* SrAgAuSn2 [I-4m2]: r2SCAN energy of formation -0.47 eV/atom
* Ca4Cu3Ga [Pmm2]: r2SCAN energy of formation -0.20 eV/atom
* LaMg2Sb2 [Cmcm]: r2SCAN+rVV10 energy of formation -0.74 eV/atom
* CaCo2ZnGe2 [P-3m1]: r2SCAN energy of formation -0.30 eV/atom
* Mg8Rh2In [C2/m]: r2SCAN energy of formation -0.22 eV/atom
* RaCuFeF7 [C2]: r2SCAN+U energy of formation -2.89 eV/atom
* CoNi3Pt4 [I4/mmm]: r2SCAN energy of formation -0.14 eV/atom
* CaCd3Cl8 [R-3m]: r2SCAN+rVV10 energy of formation -1.76 eV/atom